## cesium aluminum selenide CsAlSe₂ [C2/c], (001) slab, d_slab = 11.1 Å
HSE06 hybrid DFT results
IP: 5.73 eV

## lead cadmium tin selenide Pb₂CdSnSe₄ [R3m], (112̄0) slab, d_slab = 10.5 Å
DFT-LDA results
IP: 5.02 eV

## tungsten telluride (WTe₂), two-dimensional (2D) nanosheet
DFT-LDA results
IP: 5.00 eV

## cesium silver chloride Cs₂AgCl₇ [I4/mmm], (010) slab, d_slab = 15.1 Å
HISS results
IP: 8.11 eV

## magnesium zinc oxide MgZn₅O₆ [C2/m], (100) slab, d_slab = 12.8 Å
HISS results
IP: 6.28 eV

## InClBr₂ [C2], two-dimensional (2D) nanosheet, 1L
HSE06+D3 results
IP: 8.34 eV

## ordered Sn₀.₂₅Si₀.₇₅(010) surface [Imm2], H-passivated thin film, t = 13.2 Å
GGA-PBEsol results
IP: 4.27 eV

## ordered In₀.₅Al₀.₅Se(100) surface [C2/c], d_slab = 12.0 Å
r2SCAN+rVV10 results
IP: 5.30 eV

## ordered Ga₀.₇₅Al₀.₂₅As₀.₅Sb₀.₅(010) surface [Cm], d_slab = 10.5 Å
r2SCAN meta-GGA results
IP: 4.98 eV

## Y₂GeCl₂ [P3̄m1], two-dimensional (2D) nanosheet, thickness of 2 layers
HSE06+D3 results
IP: 4.48 eV

## rubidium calcium trichloride (RbCaCl₃) [R3c], (112̄0) slab, d_slab = 15.1 Å
BEEF-vdW results
IP: 7.38 eV

## Zn₃S₂Se(101̄0) surface [P31m], d_slab = 17.3 Å
DFT-LDA results
IP: 5.89 eV

## ordered In₀.₅Al₀.₅P₀.₂₅Sb₀.₇₅(010) surface [Cm], d_slab = 8.7 Å
r2SCAN meta-GGA results
IP: 5.16 eV

## cesium yttrium tin chloride CsYSnCl₆ [P312], (112̄0) slab, d_slab = 14.3 Å
DFT-LDA results
IP: 6.54 eV

## Tl₂PdClBr₃(010) surface [Amm2], d_slab = 20.2 Å
HSE06 hybrid DFT results
IP: 5.78 eV

## rubidium copper zirconium sulfide Rb₂Cu₂ZrS₄ [C2/m], (010) slab, d_slab = 7.6 Å
MVS results
IP: 4.28 eV

## Ti2Pt3S5Se5 [Cm], sheet, 1 layer
HSE06+D3(BJ) results
remark: doubtful: this k-mesh is coarse for a metal
IP: 6.24 eV

## stishovite (silicon dioxide) [P4₂/mnm], (110) slab, d_slab = 8.9 Å
r2SCAN+D3(BJ) results
IP: 8.07 eV
observed: SiO2 (amorphous): ionisation energy = 9.4 eV

## FrPbSb [C2/m], (010) surface, 9.2 Å film
HSE06 hybrid DFT results
IP: 3.04 eV

## ordered AlP₀.₅As₀.₅, film with its surfaces parallel to the (110) planes, thickness ~8 Å, N replacing the outermost As atoms
r2SCAN meta-GGA results
IP: 5.23 eV

## RbLiRhF6 [P312], (11-20) surface, 5.3 Å film
GGA-PBEsol results
IP: 7.13 eV

## SnGeO4 [Pmmm], (001) surface, 9.8 Å film
r2SCAN meta-GGA results
IP: 6.99 eV

## rubidium potassium tin antimonide RbK₂SnSb₃ [Cm], (010) slab, d_slab = 8.6 Å
HSE06 hybrid DFT results
IP: 3.61 eV

## yttrium chromium manganese oxide Y₂CrMnO₆ [P2₁/c], (010) slab, d_slab = 5.6 Å
HSEsol results
remark: not the ground state
IP: 5.75 eV

## RbMgCrF6 [P312], (11-20) surface, 7.8 Å film
r2SCAN+rVV10 results
IP: 6.57 eV

## LiCaBi [Pnma], (100) surface, 11.5 Å film
DFT-LDA results
remark: doubtful: the cell's symmetry or starting geometry may have kept it from a lower structure
IP: 3.56 eV

## YTlGeBr₆(112̄0) surface [P312], d_slab = 14.4 Å
mBEEF results
IP: 7.03 eV

## Cu₂GeSTe₂(100) surface [Imm2], d_slab = 4.2 Å
HSE06 hybrid DFT results
remark: doubtful: this k-mesh is coarse for a metal
IP: 5.34 eV

## KCuO2 [Cmcm], (100) surface, 4.5 Å film
HSEsol results
IP: 4.62 eV

## Rb₂PdN₂O₄Cl₂(100) surface [Cmce], d_slab = 7.6 Å
GGA-PBEsol results
IP: 5.15 eV

## rhodium aluminum sulfide RhAl₃S₆ [R3̄], (112̄0) slab, d_slab = 6.0 Å
r2SCAN meta-GGA results
IP: 6.13 eV

## ZnInAsSe(112̄0) surface [R3m], d_slab = 4.2 Å
DFT-LDA results
IP: 5.57 eV